C₅Ta₄W (R3̄m), -1.5% biaxial strain in the (0001) plane | MACE-MPA-0 (machine-learned potential) | volume: 10.9 Å³/atom
GaAlAsSb (R3m) | LDA | volume: 25.3 Å³/atom